r²SCAN run on CoSi2 (Fm-3m), free-standing 1.13 nm thick (110) film, 6 atomic layers, with 5 F atoms/nm² adsorbed in an ordered layer on the top face (remark: not checked against measurements) finished: E_ads per F atom (vs. ½ F2, negative = exothermic, ZPE excluded) = -3.87 eV
PBEsol on rescaled r²SCAN geometries run on RuAl (Pm-3m), freestanding 1.04-nm-thick (100)-oriented thin film, 7 atomic layers, both faces Al-terminated, with 5.6 F atoms/nm² adsorbed in an ordered layer on the top face (remark: not checked against measurements) finished: E_ads per F atom (vs. ½ F2, negative = exothermic, ZPE excluded) = -4.46 eV
RPBE on rescaled r²SCAN geometries run on MoSi2 (I4/mmm), freestanding 1.13-nm-thick (110)-oriented thin film, 5 atomic layers, with 5.6 F atoms/nm² adsorbed in an ordered layer on the top face (remark: not checked against measurements) finished: E_ads per F atom (vs. ½ F2, negative = exothermic, ZPE excluded) = -3.43 eV
r²SCAN run on RhAl (Pm-3m), freestanding 1.05-nm-thick (110)-oriented thin film, 5 atomic layers, with 8 F atoms/nm² adsorbed in an ordered layer on the top face (remark: not checked against measurements) finished: E_ads per F atom (vs. ½ F2, negative = exothermic, ZPE excluded) = -3.72 eV
RPBE on rescaled r²SCAN geometries run on Mo (Im-3m), freestanding 0.73-nm-thick (111)-oriented thin film, 8 atomic layers, with 5.8 F atoms/nm² adsorbed in an ordered layer on the top face (remark: not checked against measurements) finished: E_ads per F atom (vs. ½ F2, negative = exothermic, ZPE excluded) = -4.04 eV
PBEsol on rescaled r²SCAN geometries run on W (Im-3m), free-standing 0.67 nm thick (110) film, 3 atomic layers, with 7 F atoms/nm² adsorbed in an ordered layer on the top face (remark: not checked against measurements) finished: E_ads per F atom (vs. ½ F2, negative = exothermic, ZPE excluded) = -3.92 eV
r²SCAN run on Ir (Fm-3m), free-standing 1.16 nm thick (100) film, 6 atomic layers, with 6.7 F atoms/nm² adsorbed in an ordered layer on the top face (remark: not checked against measurements) finished: E_ads per F atom (vs. ½ F2, negative = exothermic, ZPE excluded) = -2.82 eV
RPBE on rescaled r²SCAN geometries run on Cu (Fm-3m), freestanding 0.76-nm-thick (110)-oriented thin film, 6 atomic layers, with 5.5 F atoms/nm² adsorbed in an ordered layer on the top face (remark: not checked against measurements) finished: E_ads per F atom (vs. ½ F2, negative = exothermic, ZPE excluded) = -2.97 eV
PBEsol on rescaled r²SCAN geometries run on CoSi (P213), freestanding 1.1-nm-thick (100)-oriented thin film, 20 atomic layers, both faces Co/Si-terminated and cut 0.87 Å above the next Co/Si layer, with 5.2 F atoms/nm² adsorbed in an ordered layer on the top face (remark: not checked against measurements) finished: E_ads per F atom (vs. ½ F2, negative = exothermic, ZPE excluded) = -3.76 eV
RPBE on rescaled r²SCAN geometries run on Rh (Fm-3m), freestanding 1.76-nm-thick (111)-oriented thin film, 8 atomic layers, with 8 F atoms/nm² adsorbed in an ordered layer on the top face (remark: not checked against measurements; for the clean film: the relaxation wasn't fully converged) finished: E_ads per F atom (vs. ½ F2, negative = exothermic, ZPE excluded) = -2.16 eV
PBEsol on rescaled r²SCAN geometries run on CuAl2 (I4/mcm), freestanding 0.8-nm-thick (100)-oriented thin film, 8 atomic layers, both faces Al-terminated and cut 1.09 Å above the next Al layer, with 3.5 F atoms/nm² adsorbed in an ordered layer on the top face (remark: not checked against measurements) finished: E_ads per F atom (vs. ½ F2, negative = exothermic, ZPE excluded) = -4.26 eV